Computed values

B3LYP-D4/C-PCM with 12 explicit outer waters run on [Co(C2H3N3)(H2O)5]³⁺ in aqueous solution, octahedral, singlet, ligand bound by 1 ring N, protonated at ring N; ligand, in any protonation state: 1,2,4-triazole finished: mean bond length from Co to the ligand's ring N = 1.910 Å, mean bond length from Co to water = 1.924 Å, number of hydrogen bonds donated to the outer waters = 10, number of hydrogen bonds accepted from the outer waters = 1
B3LYP-D4/C-PCM with 12 explicit outer waters run on Co(C2H4N4)(H2O)5²⁺ (aq), octahedral, quartet, ligand bound by 1 ring N, protonated at ring N; ligand, in any protonation state: 3-amino-1,2,4-triazole finished: mean bond length from Co to the ligand's ring N = 2.113 Å, mean bond length from Co to water = 2.152 Å, number of hydrogen bonds donated to the outer waters = 10, number of hydrogen bonds accepted from the outer waters = 4